{"formula": "cubic MoSi₂", "sg": "Fm-3m", "xc": "r²SCAN", "electronic DOS in a window of about ±0.2 eV centered on the Fermi energy [states/eV per atom]": 0.820, "⟨vF⟩ [10⁵ m/s]": 4.611, "total energy with respect to the P6222 structure [meV atom⁻¹]": 840.9}
{"formula": "trigonal SnTe₄Ti", "sg": "P-3m1", "case": "external pressure of 1.5 GPa", "xc": "rev-vdW-DF2", "electronic DOS in a window of about ±0.2 eV centered on the Fermi energy [states/eV per atom]": 0.551}
{"formula": "ScVSi2", "sg": "Pmc21", "xc": "r²SCAN", "electronic DOS in a window of about ±0.2 eV centered on the Fermi energy [states/eV per atom]": 0.308}
{"formula": "tetragonal N₂NbZr", "sg": "P4/mmm", "xc": "GGA-PBE", "electronic DOS in a window of about ±0.2 eV centered on the Fermi energy [states/eV per atom]": 0.464, "⟨vF⟩ [10⁵ m/s]": 7.905}
{"formula": "6R-TaS2", "sg": "R3m", "case": "started as R3m (form 2)", "xc": "LDA (VWN)", "electronic DOS in a window of about ±0.2 eV centered on the Fermi energy [states/eV per atom]": 0.538}
{"formula": "trigonal HfSnTe₄", "sg": "P-3m1", "xc": "rev-vdW-DF2", "electronic DOS in a window of about ±0.2 eV centered on the Fermi energy [states/eV per atom]": 0.361}
{"formula": "Na5Cd2As3", "sg": "I4/mmm", "xc": "DFT-LDA", "electronic DOS in a window of about ±0.2 eV centered on the Fermi energy [states/eV per atom]": 0.059}
{"formula": "hexagonal Hg₅La", "sg": "P6/mmm", "xc": "GGA-PBEsol", "electronic DOS in a window of about ±0.2 eV centered on the Fermi energy [states/eV per atom]": 0.466}
{"formula": "hexagonal CaGa₂", "sg": "P6₃/mmc", "case": "external pressure of 1 GPa", "xc": "r²SCAN", "electronic DOS in a window of about ±0.2 eV centered on the Fermi energy [states/eV per atom]": 0.087}
{"formula": "tetragonal B₂Nb₂Ta", "sg": "P4/mbm", "xc": "WC", "electronic DOS in a window of about ±0.2 eV centered on the Fermi energy [states/eV per atom]": 0.274}
{"formula": "trigonal NbReS₃Se", "sg": "P3m1", "xc": "PBE+D3(BJ)", "electronic DOS in a window of about ±0.2 eV centered on the Fermi energy [states/eV per atom]": 0.778}
{"formula": "tetragonal CdCu₂O₄Zn", "sg": "P4/mmm", "xc": "GGA-PBE", "electronic DOS in a window of about ±0.2 eV centered on the Fermi energy [states/eV per atom]": 0.515}
{"formula": "rhombohedral Cu₄LaPd", "sg": "R3m", "xc": "GGA-PBE", "electronic DOS in a window of about ±0.2 eV centered on the Fermi energy [states/eV per atom]": 0.509}
{"formula": "hexagonal Ba₂Hf₂Se₃Te₃", "sg": "P-6m2", "case": "external pressure of 2 GPa", "xc": "GGA-PBE", "electronic DOS in a window of about ±0.2 eV centered on the Fermi energy [states/eV per atom]": 0.297}
{"formula": "trigonal AuIn₂Sb₃", "sg": "P-3m1", "xc": "r2SCAN+SOC", "electronic DOS in a window of about ±0.2 eV centered on the Fermi energy [states/eV per atom]": 0.484}
{"formula": "hexagonal BiIn₂", "sg": "P6/mmm", "xc": "GGA-PBE", "remark": "doubtful", "electronic DOS in a window of about ±0.2 eV centered on the Fermi energy [states/eV per atom]": 0.429}
{"formula": "rock-salt ScN", "sg": "Fm-3m", "case": "-2.4% uniaxial strain along [110]", "xc": "WC", "electronic DOS in a window of about ±0.2 eV centered on the Fermi energy [states/eV per atom]": 0.031}
{"formula": "tetragonal Co₂Si₂Zr", "sg": "I4/mmm", "xc": "DFT-LDA", "electronic DOS in a window of about ±0.2 eV centered on the Fermi energy [states/eV per atom]": 0.507}
{"formula": "Ta3Mo", "sg": "P2/m", "xc": "GGA-PBE", "electronic DOS in a window of about ±0.2 eV centered on the Fermi energy [states/eV per atom]": 1.045}
{"formula": "monoclinic ordered Sn₀.₅Si₀.₅C₄", "sg": "Cm", "xc": "GGA-PBE", "electronic DOS in a window of about ±0.2 eV centered on the Fermi energy [states/eV per atom]": 0.051}
{"formula": "trigonal Ag₂AlAsCo₂", "sg": "P3m1", "xc": "GGA-PBE", "electronic DOS in a window of about ±0.2 eV centered on the Fermi energy [states/eV per atom]": 0.737, "spin polarization near EF [%]": -11.12}
{"formula": "tetragonal Mg₄P₂Se", "sg": "P4/mmm", "xc": "r²SCAN", "electronic DOS in a window of about ±0.2 eV centered on the Fermi energy [states/eV per atom]": 0.404}
{"formula": "tetragonal Fe₆NiPt", "sg": "P4/mmm", "case": "uniaxial ε_[110] = +1.5%, ε⊥ = 0", "xc": "GGA-PBEsol", "electronic DOS in a window of about ±0.2 eV centered on the Fermi energy [states/eV per atom]": 0.965, "spin polarization near EF [%]": -58.62, "maximum local spin moment [μB]": 2.717, "E(ε) − E(0) [meV atom⁻¹]": 1.903, "uniaxial stress (+ tensile, − compressive) [GPa]": 3.774}
{"formula": "orthorhombic IrO₅W", "sg": "Amm2", "case": "(001)-plane biaxial strain: -1.6%", "xc": "GGA-PBEsol", "electronic DOS in a window of about ±0.2 eV centered on the Fermi energy [states/eV per atom]": 0.224, "E(ε) − E(0) [meV atom⁻¹]": 13.33, "mean biaxial stress (tension positive) [GPa]": -10.42}
{"formula": "FeCoB2", "sg": "P21/m", "xc": "SCAN", "electronic DOS in a window of about ±0.2 eV centered on the Fermi energy [states/eV per atom]": 0.430, "spin polarization near EF [%]": -56.42, "maximum local spin moment [μB]": 1.617}
{"formula": "TiHfCN", "sg": "P4/mmm", "case": "+1.5% biaxial strain in the (001) plane, other dimensions held", "xc": "GGA-PBE", "electronic DOS in a window of about ±0.2 eV centered on the Fermi energy [states/eV per atom]": 0.302, "⟨vF⟩ [10⁵ m/s]": 6.541, "E(ε) − E(0) [meV atom⁻¹]": 9.876, "mean biaxial stress (tension positive) [GPa]": 9.384}
{"formula": "Ta2NbMoP4", "sg": "P3m1", "case": "+1.5% biaxial strain in the (0001) plane", "xc": "LDA (VWN)", "electronic DOS in a window of about ±0.2 eV centered on the Fermi energy [states/eV per atom]": 0.303}
{"formula": "W3Ge2Si4", "sg": "Cm", "case": "+0.75% biaxial strain in the (100) plane", "xc": "LAK", "remark": "doubtful", "electronic DOS in a window of about ±0.2 eV centered on the Fermi energy [states/eV per atom]": 0.076}
{"formula": "hexagonal ReSe₂Te₂W", "sg": "P-6m2", "xc": "rev-vdW-DF2", "electronic DOS in a window of about ±0.2 eV centered on the Fermi energy [states/eV per atom]": 0.478}
{"formula": "NbSe₂SnTe₂", "case": "freestanding sheet", "xc": "GGA-PBE", "electronic DOS in a window of about ±0.2 eV centered on the Fermi energy [states/eV per atom]": 0.448}
{"formula": "ZrHfCN", "sg": "R3m", "case": "on the lattice of TiHfCN", "xc": "GGA-PBEsol", "electronic DOS in a window of about ±0.2 eV centered on the Fermi energy [states/eV per atom]": 0.215, "⟨vF⟩ [10⁵ m/s]": 9.189}
{"formula": "PdAuAg6", "sg": "P4/mmm", "case": "-1.6% biaxial strain in the (001) plane", "xc": "vdW-DF-cx", "electronic DOS in a window of about ±0.2 eV centered on the Fermi energy [states/eV per atom]": 0.207}